formula & symmetry & theory & remark & net magnetic moment [μB per atom] \\
\hline
CsThPd4Si2P2 & No. 123 & r2SCAN & - & 0.00 \\
CrMn4Si2 & No. 129 & r2SCAN & - & 0.00 \\
KHf3V8O24 & No. 1 & HSE06 & - & 0.14 \\
Tb3BiO6 & No. 206 & HSE06 & 4f moments left out & 0.00 \\
GdSn22TaO48 & No. 35 & r²SCANh & the magnetic order is undecided & 0.10 \\
cubic Gd2Ge2O7 & - & r2SCAN & - & 0.00 \\
ZnAl2S4 & No. 82 & r2SCAN & - & 0.00 \\
Ag14Te & No. 129 & r²SCAN+rVV10 & - & 0.00 \\